[collision-limit rate theory on PBE0-D3(BJ)//ωB97X-D3(BJ)] gas-phase ligand exchange NiH(tmeda)Cl + SiH4 → NiH2(tmeda) + SiH3Cl, tmeda: tetramethylethylenediamine (remark: not checked against measurements; no saddle was found, and the real rate may be far lower; a ground state's spin is unsure; needs a change of spin, so may be far slower; a second search found a slower path, over a saddle): common logarithm of an upper bound on the second-order rate constant in cm³/molecule/s (100 °C, triplet reaction path, infinite-pressure limit) = -19.0, common logarithm of an upper bound on the second-order rate constant in cm³/molecule/s (200 °C, triplet reaction path, infinite-pressure limit) = -17.0, common logarithm of an upper bound on the second-order rate constant in cm³/molecule/s (300 °C, triplet reaction path, infinite-pressure limit) = -15.6, common logarithm of an upper bound on the second-order rate constant in cm³/molecule/s (400 °C, triplet reaction path, infinite-pressure limit) = -14.7
[collision theory for hard spheres 5 Å across] gas-phase oxidative addition RhCp(CO) + GeH4 → RhH(GeH3)Cp(CO) (remark: not checked against measurements; no saddle was found, and the real rate may be far lower; may be far slower at low pressure): log10 k∞ at 100 °C (upper limit, k∞ in cm³ molecule⁻¹ s⁻¹) = -9.5, log10 k∞ at 200 °C (upper limit, k∞ in cm³ molecule⁻¹ s⁻¹) = -9.5, log10 k∞ at 300 °C (upper limit, k∞ in cm³ molecule⁻¹ s⁻¹) = -9.4, log10 k∞ at 400 °C (upper limit, k∞ in cm³ molecule⁻¹ s⁻¹) = -9.4
[collision-limit rate theory on PW6B95-D3(BJ)//ωB97X-D3(BJ)] exchange reaction HfHF₃(g) + BH₃(g) → HfH₂F₂(g) + BH₂F(g) (remark: not checked against measurements; no saddle was found, and the real rate may be far lower; the pair may be trapped as a complex): log10 k∞ at 100 °C (upper limit, k∞ in cm³ molecule⁻¹ s⁻¹) = -19.4, log10 k∞ at 200 °C (upper limit, k∞ in cm³ molecule⁻¹ s⁻¹) = -17.1, log10 k∞ at 300 °C (upper limit, k∞ in cm³ molecule⁻¹ s⁻¹) = -15.6, log10 k∞ at 400 °C (upper limit, k∞ in cm³ molecule⁻¹ s⁻¹) = -14.5
[collision-limit rate theory on PBE0-D3(BJ)//ωB97X-D3(BJ)] gas-phase ligand exchange ZnCl2 + Al(N(CH3)2)3 → Zn(N(CH3)2)Cl + Al(N(CH3)2)2Cl (remark: not checked against measurements; no saddle was found, and the real rate may be far lower; the pair may be trapped as a complex): log10 k∞ at 100 °C (upper limit, k∞ in cm³ molecule⁻¹ s⁻¹) = -11.9, log10 k∞ at 200 °C (upper limit, k∞ in cm³ molecule⁻¹ s⁻¹) = -11.0, log10 k∞ at 300 °C (upper limit, k∞ in cm³ molecule⁻¹ s⁻¹) = -10.4, log10 k∞ at 400 °C (upper limit, k∞ in cm³ molecule⁻¹ s⁻¹) = -10.0